crystal  space group  case  theory  remark  result
Ba2BiTaO6  C2/m  self-trapped electron  r²SCAN  The perfect crystal gains by a distortion that a defect or a carrier set off in another calculation, so it is probably unstable at 0 K, and these numbers are for the undistorted form  energy gain of the trapped state over the delocalized state 0.35 eV; level position below the CBM 2.20 eV; strain energy of the distorted lattice 1.85 eV
magnesium zinc oxide (Mg3ZnO4)  #8  small hole polaron  r²SCAN  -  energy gain of the trapped state over the delocalized state 0.32 eV; E_t − E_v 0.94 eV; strain energy of the distorted lattice 0.62 eV; activation energy for hopping 0.07 eV
MgB2C2  Cmce  self-trapped electron  r²SCAN  no self-trapped carrier was found  energy gain of the trapped state over the delocalized state 0.00 eV
AgAsGa2Se2  #119  small hole polaron  r2SCAN+rVV10  no self-trapped carrier was found  energy gain of the trapped state over the delocalized state 0.00 eV
orthorhombic BaF2  #62  small hole polaron  r²SCAN  -  energy gain of the trapped state over the delocalized state 1.56 eV; E_t − E_v 4.34 eV; strain energy of the distorted lattice 2.78 eV; activation energy for hopping 0.58 eV
monoclinic wolframite NbO4Sc  -  small hole polaron  r²SCAN  -  energy gain of the trapped state over the delocalized state 0.57 eV; E_t − E_v 1.66 eV; strain energy of the distorted lattice 1.09 eV; activation energy for hopping 0.11 eV
mercury zinc sulfide (HgZnS2)  #31  small hole polaron  r²SCAN  no self-trapped carrier was found  energy gain of the trapped state over the delocalized state 0.00 eV
As4BeGe2Zn  #121  excess electron self-trapped as a small polaron  r²SCAN  no self-trapped carrier was found  energy gain of the trapped state over the delocalized state 0.00 eV
O19Ta6Te2  #176  excess electron self-trapped as a small polaron  r2SCAN+rVV10  -  energy gain of the trapped state over the delocalized state 0.03 eV; level position below the CBM 0.57 eV; strain energy of the distorted lattice 0.54 eV
C-type O3Y2  -  small hole polaron  r²SCAN  -  energy gain of the trapped state over the delocalized state 0.51 eV; E_t − E_v 1.51 eV; strain energy of the distorted lattice 1.00 eV
silver magnesium indium fluoride (AgMgInF6)  #102  excess electron self-trapped as a small polaron  r²SCAN  no self-trapped carrier was found  energy gain of the trapped state over the delocalized state 0.00 eV
NaZnP  P4/nmm  self-trapped electron  r²SCAN  no self-trapped carrier was found  energy gain of the trapped state over the delocalized state 0.00 eV